SiO$_{2}$ on Si$_{0.75}$Ge$_{0.25}$(001) strained to the silicon lattice, Si dangling bond (backed by two Si and one Ge, a centre of the Pb family) near the interface, 0.9 Å into the Si0.75Ge0.25 from interface 1, total charge +1, reaction: Si-H + H in a bond of the channel → bare Si + H2 by HISS (remark: one path at one site in one model; the same calculation in HSE06 missed its lab check) => transition state energy (E$_{TS}$) with respect to the isolated neutral DB, gaseous H$_{2}$ and a hole at the Si$_{0.75}$Ge$_{0.25}$ valence band edge 0.79 eV, final-state energy relative to the isolated neutral dangling bond, gas-phase H$_{2}$ and a hole at the Si$_{0.75}$Ge$_{0.25}$ VBM 0.16 eV